Task: estimate the r2SCAN on HSE06 geometries result for Ru on Al's site in alpha-Al2O3 (R-3c) (charge +1, spin 1, about C1 symmetry, nucleus: O with 3 Al at 1.89 to 2.06 Å and 1 Ru at 1.98 Å, 1.98 Å from the atom with the most spin) (remark: in a test radical the isotropic part was over 25% off the all-electron value).
Answer: ¹⁷O A_iso -5.07 MHz and anisotropic ¹⁷O hyperfine coupling constant b (A∥ = a + 2b) -3.79 MHz

Task: estimate the r2SCAN result for a regular Si-Si bond with added 2 H near the interface of Si4O5N2 on Si(001) (0.1 Å into the amorphous Si4O5N2 from interface 2) (remark: one site in one model; a lower state of another sort isn't counted; not checked against measurements).
Answer: energy released on binding 2 free H atoms at constant charge 0 4.14 eV, Eb relative to 2 isolated H atoms (Eb > 0 if bound), EF at the valence band maximum of Si 4.14 eV, binding energy of 2 H atoms with respect to free atoms, positive for bound, Fermi level at the middle of the Si band gap 4.14 eV and binding energy relative to 2 free H atoms (positive if bound), Fermi level at the CBM of Si 4.14 eV

Q: What does r2SCAN ΔSCF on r2SCAN+rVV10 geometries give for a surface O atom (bonded to 2 H and 2 La; donating 2 H bonds to O; 0.3 Å above the adsorbate-free surface's top heavy atom) beside reacted acetic acid (split into C2H3O2 (on La) and H (on O)) on hydroxylated hexagonal La2O3(0001), with 10.0 OH per nm² (coverage 0.83 per nm²) (remark: its lab check passed, but had no case like this; one of several forms of this termination; the surface is metastable, as it has a lower form; the substrate's O line converged slowly; other products may be lower; a little less sure, as it converged slowly)?
A: The ΔBE(O 1s) vs. the substrate peak is 4.04 eV and the ΔBE_final(O 1s) vs. substrate peak is 1.97 eV.

Q: What does r2SCAN give for a Ga atom (neighbours O at 1.81, 1.82 and 1.83 Å; H at 1.65 Å; nearest metal Zn at 2.89 Å; 1.65 Å from the defect) at an O vacancy holding two H (charge 0; as two H on metals; the missing O was bonded to 1 Ga and 3 Zn; nearest metals Ga at 1.8 Å, Zn at 2.0 Å, Zn at 2.7 Å, Zn at 2.8 Å and Zn at 3.1 Å) in amorphous gallium-zinc oxide (1:5 Ga:Zn) (remark: not checked against measurements; a learned potential made the glass; with the core hole its sign may differ)?
A: The ΔEB(Ga 1s, initial state) with respect to the pristine-film Ga average is 0.02 eV and the initial-state Ga 1s core-level binding energy shift relative to the same atom in the defect-free structure is 0.58 eV.

Task: estimate the harmonic transition-state theory on r2SCAN+rVV10//rev-vdW-DF2 result for the reaction N2H4* → 2 NH2* on Ru(10-15) precovered with 1.2 chd per nm² (1.69 nm² cell, chd: 1,3-cyclohexadiene) (remark: the same calculation in rev-vdW-DF2 missed its lab check on clean surfaces' barriers).
Answer: base-10 logarithm of the forward reaction rate constant in s⁻¹ at 200 °C 10.6, base-10 logarithm of the forward reaction rate constant in s⁻¹ at 300 °C 11.1, base-10 logarithm of the forward reaction rate constant in s⁻¹ at 400 °C 11.5 and lg(k_rev/s⁻¹) at 300 °C, site-normalised, unit coverages -13.0

Task: estimate the ωB97M-V//ωB97X-D3(BJ) result for the gas-phase dissociation GeMe3(dmae)⁺ → GeMe3 + dmae⁺ (rearranged) (dmae: 2-dimethylaminoethoxo) (remark: not checked against measurements).
Answer: ΔE of dissociation at 0 K 1.49 eV

Task: estimate the ωB97M-V//ωB97X-D3(BJ) result for the vapor-phase protonolysis of Ta(N(CH3)2)5 with N2H4, yielding Ta(N(CH3)2)4(NH2NH) + HN(CH3)2 (remark: this method missed its lab check on transition metals' reaction enthalpies).
Answer: H(products) − H(reactants) at 298 K -20.2 kJ mol⁻¹, Gibbs free energy of the products relative to the reactants at 100 °C and 1 bar -24.6 kJ mol⁻¹, Gibbs free energy of the products relative to the reactants at 200 °C and 1 bar -25.5 kJ mol⁻¹, Gibbs free energy of the products relative to the reactants at 300 °C and 1 bar -26.5 kJ mol⁻¹ and Gibbs free energy of the products relative to the reactants at 400 °C and 1 bar -27.4 kJ mol⁻¹

Task: estimate the HSE06//r2SCAN+rVV10 result for GaN(10-10) terminated with one F per top Ga and one H per top N, after adsorption of 2.0 HF per nm² (in-plane supercell area: 0.99 nm2).
Answer: ΔE_vac vs. the unmodified surface (referenced to the potential deep in the slab) 0.15 eV